Simulation summary

crystal  symmetry  system  method  result
(010) Hf2O surface  Pnnm  8.5 Å film  LDA (VWN)  density of states within about 0.2 eV of the Fermi level 0.974 states/eV per atom
(010) MnBSi surface  P21/m  7.1 Å film  DFT-LDA  density of states within about 0.2 eV of the Fermi level 0.553 states/eV per atom; spin polarisation near the Fermi level -10.17 %; largest spin moment on one atom 1.034 μB